First-principles data

[RPBE ΔSCF on r²SCAN+rVV10 geometries] clean C54-TiSi2(001) slab, surface Ti atom (bonded to 8 Si, and to Cl of the adsorbate; level with the adsorbate-free surface's top heavy atom; one of 3 alike) beside reacted SiHCl3 (split into Cl2HSi (on Si and Ti) and Cl (on Ti)), surface coverage 0.64 nm⁻² (remark: its lab check passed, but had no case like this; the thin slab distorts; the surface is metastable, as it has a lower form; other products may be lower): ΔBE(Ti 2p3/2) vs. the substrate peak = 0.53 eV
[RPBE ΔSCF on r²SCAN+rVV10 geometries] bare TiN (100) substrate, surface Ti atom (bonded to 5 N, and to Cl of the adsorbate; 0.1 Å below the adsorbate-free surface's top heavy atom) beside intact adsorbed AlMe2Cl, surface coverage 0.86 nm⁻² (remark: its lab check passed, but had no case like this): ΔBE(Ti 2p3/2) vs. the substrate peak = 0.06 eV
[PBEsol ΔSCF on r²SCAN+rVV10 geometries] hydroxylated anatase TiO2(001), with 4.7 terminal OH per nm², surface Ti atom (bonded to 6 O; 1.5 Å below the adsorbate-free surface's top heavy atom) beside reacted MoF6 (split into F5MoO (with O from the slab, on Ti) and F (on Ti)), coverage 0.78 per nm² (remark: its lab check passed, but had no case like this; the real surface's full reconstruction is left out; other products may be lower; less sure for a transition metal in a compound): ΔBE(Ti 2p3/2) vs. the substrate peak = 0.08 eV
[PBEsol ΔSCF on r²SCAN+rVV10 geometries] bare Ru(0001), Ti atom (bonded to 4 N, and to Ru of the surface) of intact adsorbed Ti(NMe2)4, coverage 0.99 per nm² (remark: not checked against measurements; less sure for a transition metal in a compound): core-level Ti 2p3/2 binding-energy shift (relative to Ti bonded to 4 N in gaseous Ti(NMe2)4, after adding the adsorbate-free surface's work function) = -0.26 eV
[r²SCAN ΔSCF on r²SCAN+rVV10 geometries] a-Al2O3 (7.2 OH/nm²), Ti atom (bonded to 4 Br, and to 2 O of the surface) of intact adsorbed TiBr4, surface coverage 0.90 nm⁻² (remark: not checked against measurements; one small patch, and a learned potential made the glass; the surface is metastable, as it has a lower form; partly dissociated, with a bond stretched by over 18%; a bond of the surface opens; less sure, as electrons probably drifted into a level that the hole pulls down; less sure for a transition metal in a compound): Ti 2p3/2 core-level shift with respect to Ti bound to 4 Br atoms in gaseous TiBr4 = -1.51 eV, Ti 2p3/2 final-state shift (screening part only) vs. Ti bonded to 4 Br in TiBr4(g) = -1.05 eV
[r²SCAN ΔSCF on r²SCAN+rVV10 geometries] O(2×1)/Mo(110) with threefold-hollow adsorption at θ_O = 0.5, Ti atom (in Cl2Ti; bonded to 2 Cl, and to 2 O and Mo of the surface) of reacted TiCl4 (split into Cl2Ti (on Mo and O) and 2 × Cl (on Mo)), surface coverage 0.89 nm⁻² (remark: not checked against measurements; other products may be lower; less sure for a transition metal in a compound): Ti 2p3/2 BE shift from Ti with 4 bonded Cl neighbors in TiCl4 vapor (WF of the adsorbate-free surface added) = -4.28 eV, initial-state contribution to ΔCEBE(Ti 2p3/2) w.r.t. Ti bonded to 4 Cl in an isolated TiCl4 molecule, with the work function φ of the adsorbate-free slab added = -0.86 eV, core-hole relaxation component of the titanium 2p3/2 binding energy shift relative to Ti bonded to 4 Cl in an isolated TiCl4 molecule, vacuum-aligned by adding the work function of the adsorbate-free slab = -3.42 eV